First-principles data

r2SCAN run on Ru (Fm-3m), in compression along [110], other stresses relaxed (remark: past the first instability in r2SCAN) finished: smallest ruthenium–ruthenium separation at maximum stress between atoms that were neighbours at zero strain = 2.28 Å, max. Ru-Ru interatomic distance at max. stress (zero-strain neighbor list) = 2.74 Å